Simulation summary

According to r²SCAN, the yttrium platinum silicide Y2PtSi (Amm2) has a mass per unit volume of 7.46 g/cc, an energy relative to competing phases of 5 meV atom⁻¹, a cohesive energy Ec of 5.77 eV/atom and a density of states at the Fermi level of 0.54 per eV per atom. Experimentally, MnTiO3 (R-3) has a density of 4.605 g/cm³ (pyrophanite, ilmenite type, 298 K, X-ray diffraction). At the r²SCAN level, pyrophanite (manganese(II) titanate) (R-3) shows a mass per unit volume of 4.66 g/cc, an energy relative to competing phases of -34 meV atom⁻¹ and a cohesive energy Ec of 6.11 eV/atom.